With r2SCAN, we obtain for Ca5Zr3F22 (P2_12_12) a heat of formation of -4.18 eV atom⁻¹.

Calculations on LiNH2 (I-4) with r²SCAN+D3 yield a heat of formation of -0.60 eV atom⁻¹. As measured, LiNH2 (I-4) has a formation enthalpy of -43.5 kcal/mol (298 K).

With rev-vdW-DF2, we obtain for TaI2F7 (C2/c) a heat of formation of -2.24 eV atom⁻¹.

With r²SCAN+rVV10, we obtain for BaGeF6 (R-3m) a heat of formation of -3.42 eV atom⁻¹.

With r²SCAN+rVV10, we obtain for LaHTe (P4/nmm) a heat of formation of -1.43 eV atom⁻¹.

With PBEsol, we obtain for CsAlGeS4 (I222) a heat of formation of -0.95 eV atom⁻¹.

Calculations on TaBe2B3 (P3m1) with PBEsol yield a heat of formation of -0.10 eV atom⁻¹.

With r2SCAN, we obtain for MgMn2N2 (C2/m) a heat of formation of -0.70 eV atom⁻¹.